Ca$_2$PdZn$_3$Al$_4$ (space group P$\bar{4}$m2, no. 115) was studied in r²SCAN, where its absorption of a small sphere in water (400 to 700 nm) equals 20 μm²/μm³ and its absorption of a small sphere in water (700 to 1350 nm) equals 5.7 μm²/μm³.
BaCuZn (space group P-6m2) was studied in r²SCAN, where its absorption of a small sphere in water (400 to 700 nm) equals 33 μm²/μm³ and its absorption of a small sphere in water (700 to 1350 nm) equals 5.6 μm²/μm³.
Within r²SCAN, Sr$_2$CaPt$_4$Sn$_3$ (space group P$\bar{4}$m2, no. 115) is found to have an absorption of a small sphere in water (400 to 700 nm) of 26 μm²/μm³ and an absorption of a small sphere in water (700 to 1350 nm) of 8.2 μm²/μm³.
HfPt5Ge (space group P4/mmm) was studied in r²SCAN, where its absorption of a small sphere in water (400 to 700 nm) equals 7.6 μm²/μm³ and its absorption of a small sphere in water (700 to 1350 nm) equals 2.0 μm²/μm³.
Y$_2$NiC$_4$ (space group Ibam, no. 72) was studied in r²SCAN, where its absorption of a small sphere in water (400 to 700 nm) equals 19 μm²/μm³ and its absorption of a small sphere in water (700 to 1350 nm) equals 7.7 μm²/μm³.
Within r²SCAN, Rh$_2$Si (space group Fm$\bar{3}$m, no. 225) is found to have an absorption of a small sphere in water (400 to 700 nm) of 27 μm²/μm³ and an absorption of a small sphere in water (700 to 1350 nm) of 4.0 μm²/μm³.
ScTi$_2$B$_6$ (space group P6/mmm, no. 191) was studied in r²SCAN, where its absorption of a small sphere in water (400 to 700 nm) equals 14 μm²/μm³ and its absorption of a small sphere in water (700 to 1350 nm) equals 6.2 μm²/μm³.
BaSrAu$_2$As$_2$ (space group P$\bar{3}$m1, no. 164) was studied in r2SCAN+rVV10, where its absorption of a small sphere in water (400 to 700 nm) equals 12 μm²/μm³ and its absorption of a small sphere in water (700 to 1350 nm) equals 3.1 μm²/μm³.